am-SiO2 with a surface concentration of 4.1 Si-CH3 moieties per nm², C atom (in C5H2F6O2; bonded to 2 C and O) of reacted hexafluoroacetylacetone (enol) (turned into C6H5F6O2 (with CH3 from the slab, on Si)), coverage 0.69 per nm² by HSE06 ΔSCF on r²SCAN+rVV10 geometries (remark: not checked against measurements; one small patch, and a learned potential made the glass; other products may be lower) -> ΔEB(C 1s) vs. C bonded to O and 2 C in Hhfac(g) (heavy-neighbor distances 1.31, 1.36 and 1.52 Å) -2.33 eV